[DD-PBE0 on HSE06 geometries] wurtzite zinc monoxide (space group P63mc), point defect O_i, charge +1, spin 1/2, about C1 symmetry, nucleus: Zn with 4 O at 1.91 to 2.07 Å, 2.07 Å from the atom with the most spin (remark: the isotropic part lacks core polarization): isotropic ⁶⁷Zn hyperfine coupling a = -8.82 MHz, axial ⁶⁷Zn hyperfine coupling b (A∥ = a + 2b) = 2.30 MHz
[harmonic transition-state theory on r2SCAN+rVV10//rev-vdW-DF2] SiClF3_ad → SiF3_ad + Cl_ad on TiSi2(021) (C49 phase, Si termination, axes b > c > a) (remark: the same calculation in rev-vdW-DF2 missed its lab check on barriers; the saddle is mainly another motion than the bond's breaking): log10 of the forward rate constant in s⁻¹ (200 °C) = 7.6, log10 of the forward rate constant in s⁻¹ (300 °C) = 8.3, log10 of the forward rate constant in s⁻¹ (400 °C) = 8.9, log10 of the backward rate constant in s⁻¹ (300 °C, per site at unit coverages) = -1.4, log10 of the reaction probability per collision from the gas (300 °C) = -5.3
[r2SCAN-D4//ωB97X-D3(BJ)] gas-phase dissociative electron attachment e⁻ + ZnMe(SiMe3) → Zn(SiMe3) + CH3⁻ (remark: not checked against measurements): thermochemical threshold energy at 0 K = 2.89 eV
[CCSD(T)//ωB97X-D3(BJ)] gas-phase ion-pair formation e⁻ + In(OMe)3 → In(OMe)2⁻ + OCH3⁺ (rearranged) + e⁻ (remark: not checked against measurements): thermochemical threshold energy at 0 K = 7.48 eV
[HSE06-D3(BJ)//r2SCAN+rVV10] α-quartz SiO2(0001) with a silanol number of 9.7 OH/nm² (all geminal), etch step (*O)SiCl3 + HCl(g) + H2O(g) → *OH + H2O(g) + SiCl4(g) (HCl breaking the last Si-O back bond, with H2O as the proton's relay; once the site has reacted with 1 HCl), 1.44 nm² cell (remark: not checked against measurements): reaction energy (from the separated reactants to the separated products) = 0.07 eV, reaction energy (from the separated reactants to the adsorbed products, before desorption) = -0.60 eV, desorption energy of both gaseous products = 0.67 eV
[r2SCAN+rVV10] clean Ru(0001), C atom (bonded to 3 C and Ru; one of 2 alike) of intact adsorbed tricarbonyl(2,3-dimethylbutadiene)ruthenium, coverage 0.99 per nm² (remark: at best metastable, as a reacted form is lower): shortest bond length C-C = 1.43 Å, longest bond length C-C = 1.50 Å, bond length C-Ru = 2.23 Å, height above the adsorbate-free surface's top heavy atom = 4.5 Å
[optB88-vdW//rev-vdW-DF2] Al(C2H5)2Br/Al3Sc(111) with mixed Al/Sc termination (remark: the same calculation in rev-vdW-DF2 missed its lab check on binding energies; some starts fell apart, so it may be short-lived): harmonic free energy of adsorption at 10 Pa (200 °C) = -0.49 eV, harmonic free energy of adsorption at 10 Pa (300 °C) = -0.22 eV, harmonic free energy of adsorption at 10 Pa (400 °C) = 0.05 eV
[r2SCAN-D4//ωB97X-D3(BJ)] gas-phase EI fragmentation pathway Co(CO)(NO)(OH2) + e⁻ → [Co(CO)(OH2)]⁺ + NO + 2e⁻ (remark: not checked against measurements): thermochemical threshold energy at 0 K = 8.70 eV
[DD-r2SCAN] corundum (aluminium oxide), point defect Co_Al, in its lowest form at each charge (remark: not checked against measurements): relaxation volume (charge +1, Fermi level at the valence band top) = -0.1 Å³, relaxation volume (charge +1, Fermi level at the conduction band bottom) = 8.0 Å³
[r2SCAN+rVV10] AlEt3 adsorbed on Si(100)-(2×1), with one OH and one H on each dimer, and every OH on the same side of the row, coverage 0.85 per nm², intact: shortest bond from adsorbate Al to surface O = 1.95 Å, largest change in Al-C bond length on adsorption = 0.035 Å
[HSE] single N2 molecule in an interstitial position in low-density (5.24 g/cm³) amorphous InGaZnO4, Fermi level at the conduction band minimum, against N2 gas (remark: a learned potential made the glass; not checked against measurements; without dispersion): standard deviation over sites beside voids of the formation energy (charge 0) = 0.15 eV
[HSE] rock-salt TiC (space group Fm-3m), r2SCAN structure: mean Fermi velocity = 8.82 ×10⁵ m/s
[r²SCAN] baddeleyite (zirconium oxide), nearest-neighbor Si_Zr–H_i pair, charge -1, C1 symmetry, local vibrational mode: the highest of 6, mainly a stretch of Si-H: anharmonic fundamental wavenumber (along this mode alone) = 2637 cm-1, anharmonic first-overtone wavenumber = 5210 cm-1, anharmonic fundamental wavenumber (with D in place of H) = 1909 cm-1, anharmonic H/D wavenumber ratio = 1.381, anharmonic change of the wavenumber (from the harmonic one) = -2.4 %
[r2SCAN + Boltzmann transport with a constant relaxation time] Pb2Ag5O6 (space group P-31m), r2SCAN structure (remark: this method missed its lab check on Hall coefficients for a constant mean free path): ordinary weak-field Hall coefficient at 295 K (negative if electron-like) (field along a) = -6.63 ×10⁻¹⁰ m³/C, ordinary weak-field Hall coefficient at 295 K (negative if electron-like) (field along c) = -12.8 ×10⁻¹⁰ m³/C, ordinary weak-field Hall coefficient at 295 K (negative if electron-like) (averaged over directions) = -8.68 ×10⁻¹⁰ m³/C
[LDA] O-deficient orthorhombic Pca2_1 HfO2 with uncompensated vacancies on 3.12% of the O sites, (111) film at 0% biaxial strain, Hf32O62 cell, single domain, axis 1 the long one and 3 along the polarization as counted from fluorite (remark: not checked against measurements): elastic constant C44 = 95 GPa, elastic constant C55 = 102 GPa, elastic constant C66 = 144 GPa
[rev-vdW-DF2//r2SCAN+rVV10] bare TiN(100), tricarbonyl(trimethylenemethane)ruthenium adsorbed on a full inhibitor layer of aniline (bound by aniline → C6H6N* + ½ H2; 4.5 per nm²), less one molecule per cell,, 1.78 nm² cell (remark: not checked against measurements): molecular adsorption energy (negative if bound) = -0.15 eV